Computed values

We ran r2SCAN+D4 on monoclinic AuTiTe₄ (space group P2₁/m, monoclinic) and found that its energy of formation is -0.35 eV/atom.